Simulation summary

formula & symmetry & case & functional & remark & result \\
\hline
4H-SiC & - & Ga substituting for Si adjacent to Sc substituting for Si, 4H polytype, charge -1, spin 1/2, on the hexagonal site of Si and the quasi-cubic site of Si, about Cs symmetry, nucleus: C with 2 Si at 1.82 to 1.83 Å, 1 Ga at 2.00 Å and 1 Sc at 2.12 Å, with the most spin & r²SCAN on HSE06 geometries & in a test radical the isotropic part was over 25% off the all-electron value & ¹³C isotropic hyperfine parameter a$_{iso}$ 89.6 MHz; dipolar ¹³C hyperfine coupling constant T (A∥ = a$_{iso}$ + 2T) 52.0 MHz \\
HfZrO$_4$ & Pc, No. 7 & Fe substituting for Hf, spin-polarized, total moment 6 μB at charge state 0 and 5 μB at charge state -1 & HISS & the same atoms are lower as another defect; the spin is unsure & mass-weighted lattice relaxation ΔQ between the 0 and -1 charge states 3.18 amu^½ Å; largest atomic displacement between the 0 and -1 charge states 0.23 Å \\
gas-phase reaction MoH2Cp2 + SiCl(OSiH3)3 → MoHCp2Cl + SiH(OSiH3)3 & - & second reactant: a molecular model of a chloride; surface modeled: silica & ωB97X-D3(BJ) & - & distance between the newly bonded Si and H atoms in the second product 1.47 Å; MBO of the newly formed Si–H bond in product 2 0.97; q(Si) (Hirshfeld, reaction site, second product) 0.56 e \\
zinc-blende GaP & F$\bar{4}$3m, No. 216 & Au substituting for Ga, charge +1, spin 3/2, about Td symmetry, nucleus: Au with 4 P at 2.42 Å, part of the defect and with the most spin & r²SCAN on HSE06 geometries & the ground state is unsure & Voronoi spin population of the atom 0.468 electrons \\
organosilicate glass (SiCOH) with one methyl group to three Si (modelled as Si30C10O55H30) & - & reaction Si-CH3 + H2S → Si-SH + CH4 of one molecule with one Si-CH3 bond, at one 1.84 Å bond picked for a low transition state, with the attacked Si bonded to 3 O and 1 C, and the leaving C to 3 H and 1 Si at angles of 109°, 111° and 112° to the bond, in the product & r²SCAN+rVV10 & the glass is a bond-switching model & QTAIM charge of the attacked Si center 3.14 e; Bader charge on the S atom of the molecule -0.65 e \\
amorphous In-Zn-O with In:Zn = 1:5 & - & In atom (bonded to 5 O and 1 H; to 6 O without the defect; 2.04 Å from the defect) at an O vacancy holding one H (charge +1; as H on metal; the missing O was bonded to 2 In and 2 Zn; nearest metals Zn at 2.0 Å, In at 2.2 Å, Zn at 2.3 Å, In at 2.4 Å and In at 2.8 Å) & r²SCAN & such values missed their lab check, which had only other elements; a learned potential made the glass & ¹¹⁵In quadrupole coupling C_Q (eQV_zz/h) -126 MHz; electric field gradient asymmetry parameter 0.49 \\
near-interface O vacancy complexed with 2 H atoms at Al$_2$O$_3$/Al$_{0.25}$Ga$_{0.75}$N(0001) & - & Ga-face (0001) Al$_{0.25}$Ga$_{0.75}$N/a-Al$_2$O$_3$ interface 1, 0.8 Å into the Al$_2$O$_3$ & HSE & one site in one model; not checked against measurements & binding energy (positive if bound) relative to 2 separate atoms of interstitial H 4.8 Å into the amorphous Al2O3 (Fermi level at the CBM of Al0.25Ga0.75N) 0.23 eV \\
perovskite BaZrO$_3$:Zn,Nb (1 Zn_Zr + 2 Nb_Zr per 8 f.u.) & - & zero-stress geometry in P4/m, lowest-energy atomic arrangement found, axes chosen so that a$_{pc}$ ≤ b$_{pc}$ ≤ c$_{pc}$ & DFT-LDA & not checked against measurements & lattice constant a 4.105 Å; unit cell parameter b 4.110 Å; c-axis lattice constant 4.110 Å; unit-cell volume per formula unit (V/Z) 69.34 Å³; mean bridging-anion bond angle between neighbouring octahedra 174.3 ° \\
Co_i in amorphous MgAl$_2$O$_4$ & - & q = +3, midgap Fermi level, mean over the most stable site in each supercell & r²SCAN & not checked against measurements; a learned potential made the glass & solution energy relative to bulk Co 4.15 eV; insertion energy relative to an isolated Co atom -0.47 eV \\
gas-phase reaction Ir(iPr-amd)3 → Ir(iPr-amd)2 + iPr-amd & - & iPr-amd: N,N'-diisopropylacetamidinato & a collision-limit estimate on PBE0-D3(BJ) & not checked against measurements & upper bound on log10(k∞/s⁻¹) at 200 °C -8.4; upper bound on log10(k∞/s⁻¹) at 300 °C -2.7; upper bound on log10(k∞/s⁻¹) at 400 °C 1.2 \\
fluorinated (111)-oriented slab of bixbyite Y$_2$O$_3$ with 3.1 × 10¹⁴ fluorine atoms per cm² & - & reaction Y* + 3 F* + 3 HCOOH(g) → Y vacancy + Y(HCOO)3(g) + 3 HF(g) at a top Y atom (originally bonded to 3 O and 3 F), 1.94 nm² surface cell & RPBE//r²SCAN+rVV10 & r2SCAN+rVV10 missed its lab check on which materials etch & overall reaction energy per atom removed 6.03 eV \\
wurtzite ZnO & P63mc & Na on Zn's site next to a vacancy of O, net spin 0 μB at charge +1 and 1 μB at charge 0 & HISS & one charge is never the lowest (negative U); this method missed its lab check & (+/0) CTL above the VBM 3.01 eV; (+/0) CTL below the CBM 0.45 eV \\
orthorhombic (Pca2_1) Hf$_{0.5}$Zr$_{0.5}$O$_2$(001) ferroelectric capacitor with W(110) electrodes at zero bias & - & 8 cation planes thick, ordered alloy, bcc W strained to fit the film, single domain, polarization counted from cubic fluorite, with Sn in place of all the outermost cations at its top interface, polarized away from the top interface & HSE06 band edges on the r²SCAN+rVV10 line-up & this method missed its lab check; an interface reacted & n-type SBH (polarization away from the interface) 2.75 eV; electron barrier height for polarization directed toward the interface 2.53 eV; hole SBH at the interface on the tail side of the polarization vector 3.02 eV; Schottky barrier for holes Φ$_{Bp}$ (P toward the contact) 3.24 eV \\
ZnO (space group P63mc) doped with 2.6×10²¹ cm⁻³ Ge (6.25% of the Zn sublattice) & - & neutral dopant array, unrelaxed cell (undoped r2SCAN lattice), site symmetry m, SOC off & r²SCAN & not checked against measurements & shift on doping of the fourth-lowest level into which the valence band edge splits 0.199 eV; spectral weight of the fourth-lowest level into which the valence band edge splits 10 % \\
diffusion of C along the fcc Cu Σ5 (210)[001] symmetric tilt GB & - & - & RPBE & the same calculation in r2SCAN missed its lab check & diffusion barrier of interstitial C along [001] 0.46 eV; diffusion barrier of interstitial C along [1$\bar{2}$0] 0.71 eV \\
V_O near the SiO$_2$/Si$_{0.75}$Ge$_{0.25}$(001) interface, Si$_{0.75}$Ge$_{0.25}$ strained to Si & - & 5.7 Å into the amorphous SiO2 from interface 1, total charge 0, reaction: Si-Si + NH3 → Si-NH2 + H-Si & HISS + transition-state theory with a kT/h prefactor & one path at one site in one model; an end point may not be fully relaxed; may include a change elsewhere in the stack; the path dips below its start; not checked against measurements & log10 k$_f$ (k$_f$ in s⁻¹, ZPE-corrected) at 125 °C 2.1; log10 k$_f$ (k$_f$ in s⁻¹, ZPE-corrected) at 400 °C 6.8 \\
SiO$_2$ glass of ordinary density modelled by the bond-switching method & - & one NO molecule, at one cell's bottleneck, in a ring of 7 Si and 7 O atoms, centred 2.33 Å from the nearest atom of the undisturbed glass, closest contact N to O 2.56 Å & transition-state theory on r²SCAN+rVV10 & not checked against measurements; the glass is a bond-switching model; the search can miss sites where the gas takes an electron or reacts; uncertain by an order of magnitude or more; a real film may be far more permeable & log10 P at 25 °C for that cell (dilute-gas permeability P in mol/(m·s·Pa)) -22.8; log10 P at 200 °C for that cell (dilute-gas permeability P in mol/(m·s·Pa)) -20.1; log10 P at 400 °C for that cell (dilute-gas permeability P in mol/(m·s·Pa)) -18.7; log10 P at 900 °C for that cell (dilute-gas permeability P in mol/(m·s·Pa)) -17.1 \\
H$_2$O$_2$ on clean monoclinic HfO$_2$(001) & - & 0.95 intact molecules per nm² & r²SCAN+rVV10 & the surface is metastable, as it has a lower form; at best metastable, as a reacted form is lower in r2SCAN+rVV10; a bond of the surface opens & Bader net charge on the adsorbed molecule or its fragments -0.01 e; vacuum energy level shift on adsorption -0.25 eV \\
GaN & P6$_3$mc, No. 186 & struck Ga lattice atom, WZ, PKA coordinated by 4 N, 192 atoms, 0 K, recoil ≈3° off a bond axis and toward that neighbor, 3° to a PKA→bonded neighbor vector, 108° to c, impact parameter b = 0.1 Å for N 1.9 Å downrange, single run, E$_{PKA}$ = 27.1 eV & RPBE on r²SCAN geometries & not checked against measurements & stored energy E$_{stored}$ of the displacement damage after structural relaxation 13.81 eV \\
gaseous In(NCO)3 & - & name: tris(isocyanato)indium & G0W0@ωB97X-D3(BJ)//ωB97X-D3(BJ) & not checked against measurements & vertical ionization energy from occupied level 8 (counted from the HOMO, degenerate levels as one) 18.8 eV; vertical ionization energy from occupied level 9 (counted from the HOMO, degenerate levels as one) 26.5 eV; vertical ionization energy from occupied level 10 (counted from the HOMO, degenerate levels as one) 29.1 eV; vertical ionization energy from occupied level 11 (counted from the HOMO, degenerate levels as one) 34.2 eV \\
C substituting for Si near the interface of nitrided SiO$_2$ with 4H-SiC(11$\bar{2}$0) & - & 2.3 Å into the 4H-SiC from interface 1, at a site bonded to 3 C + 1 N, Fermi level at the VBM of 4H-SiC, against graphite and Si & HSE & one site in one model; not checked against measurements & formation energy for a defect charge of +1 4.65 eV; formation energy for a defect charge of 0 4.36 eV; formation energy for a defect charge of -1 7.80 eV; formation energy for a defect charge of -2 11.16 eV \\
second intermediate in the aqueous cleavage of the Ti-O bond of TiF3-OSi(OH)3 (a cluster model of a silicate of Ti) by H3PO4 & - & 3 further explicit waters, etchant at 1 mol/L, a path on which the metal first binds the new group; at this point: with the bond whole and a new group other than water on the metal & B3LYP-D4/C-PCM & - & Ti(central)–O(leaving) bond length 2.223 Å \\
amorphous In-Ga-Zn-O (In:Ga:Zn = 2:3:1) & - & O atom (neighbours Ga at 1.82 Å (which has 4 O), Ga at 1.88 Å (4 O), In at 2.23 Å (6 O); 1.76 Å from the defect) at an O vacancy (charge +2; the missing O was bonded to 1 In and 2 Ga; nearest metals Ga at 1.9 Å, Ga at 2.3 Å, In at 2.5 Å, In at 3.0 Å and Ga at 3.2 Å) & r²SCAN & not checked against measurements; a learned potential made the glass; without the cell's charged background, about 0.2 eV higher per unit of positive charge; with the core hole its sign may differ & initial-state chemical shift of the O 1s binding energy from its mean in the defect-free film 0.82 eV; ΔE$_B$(O 1s, initial state) with respect to the same site in the defect-free cell 0.96 eV \\
the reaction Ti(N(CH3)2)2Cl2* → Ti(CH3NCH2)(N(CH3)2)Cl2* + H* on Al-terminated Al3Ti(110) precovered with 2.9 CH3CH(CH2)CH3 per nm² & - & 1.4 nm² cell & optB88-vdW//rev-vdW-DF2 & the same calculation in rev-vdW-DF2 missed its lab check on clean surfaces' barriers; the layer rearranges into a higher form than its reference, and a lower one may exist; the search may have missed a lower arrangement of the layer & activation energy (E$_a$) relative to the adsorbed reactant state 1.62 eV; TS energy vs. gas-phase reactant 0.36 eV; ΔΔE_TS (covered − clean, each vs. gas phase) 0.92 eV \\
originally bare rutile-type SnO$_2$(110) slab with 1.6 O nm⁻² removed and 2 F added in place of each & - & reaction O(surface) + F2(g) → 2 F(surface) + 1/2 O2(g), 1.29 nm² surface cell & r²SCAN+rVV10 & not checked against measurements; sensitive to the slab's thickness & average reaction energy from zero to this coverage -5.38 eV \\
(OH + H)/Si(100)-(2×1) (one pair per dimer, all OH on one side of the row) & - & C atom (in a molecule with no bond to the surface; bonded to H, C and N; C-C 1.37 Å, C-N 1.37 Å) of intact adsorbed imidazole, surface concentration Γ = 0.85 nm⁻² & PBEsol ΔSCF on r²SCAN+rVV10 geometries & not checked against measurements; the surface is metastable, as it has a lower form & core-level C 1s binding-energy shift (relative to C bonded to H, C and N in gaseous imidazole, 1.37 and 1.37 Å from its heavy neighbours) -0.32 eV \\
reaction 2 Ni(tmeda)Cl2(g) + 13/3 Al(CH3)3(g) → Ni2Al3(s) + 4/3 AlCl3(g) + 2 tmeda(g) + 13/4 C2H4(g) + 13/2 CH4(g) & - & tmeda: tetramethylethylenediamine & r²SCAN+rVV10//rev-vdW-DF2 & this method missed its lab check, putting depositions too far uphill & reaction energy (electronic) -5.43 eV; reaction free energy at 200 °C with each gas at 1 bar -8.88 eV; reaction free energy at 300 °C with each gas at 1 bar -9.56 eV; reaction free energy at 400 °C with each gas at 1 bar -10.22 eV \\
transition state of the gas-phase abstraction ScCp2Cl + CH3 → ScCp2 + CH3Cl & - & reaction path with 2S+1 = 2 & ωB97X-D3(BJ) & - & bond-breaking Sc···Cl distance 2.42 Å; Sc-Cl Mayer bond order (breaking bond) 0.79; incipient C–Cl bond distance 2.04 Å; MBO of the forming C–Cl bond 0.55 \\
isolated Ni adatom on Rh(111) & - & - & GGA-PBEsol & - & nearest Rh neighbor distance at the minimum-energy binding site 2.38 Å; z$_{ad}$ − z$_{top}$(clean) at the lowest-energy site 1.82 Å; Bader charge at the most stable site 0.18 e; magnitude of the Hirshfeld atomic spin population N↑ − N↓ of the adatom at the minimum-energy site 0.30 μB; E$_{hcp}$ − E$_{fcc}$ 0.007 eV \\
surface Cl-transfer reaction Al(N(CH$_3$)$_2$)2* + ZrCl$_4$* → Al(N(CH$_3$)$_2$)2Cl* + ZrCl$_3$* on ZrAl$_3$(110) (D023 structure, Al-terminated) & - & - & r²SCAN+rVV10//rev-vdW-DF2 & the same calculation in rev-vdW-DF2 missed its lab check & activation barrier from reactants adsorbed at infinite separation 0.73 eV \\
S at the Σ3 (111)[1-10] symmetric tilt grain boundary in bcc W & - & interstitial, 1.44 solute atoms per nm² & r²SCAN + Landauer transport & this method missed its lab check on pure metals' clean boundaries; may not be converged & added area-specific resistance vs. the undoped boundary -0.23 fΩ m²; specific resistance (resistance × area) 1.24 fΩ m²; average probability of electron reflection 51.2 %; Landauer conductance per unit cross-sectional area 0.4128 ×10¹⁵ S/m² \\
amorphous In-Ga-Zn oxide (In:Ga:Zn = 3:1:1) & - & O atom (bonded to 3 In at 2.04 to 2.23 Å), defect-free, quenched sample 6 & r²SCAN & such values missed their lab check; a learned potential made the glass & ¹⁷O NMR quadrupolar coupling parameter C_Q 6.24 MHz; electric field gradient asymmetry parameter 0.40 \\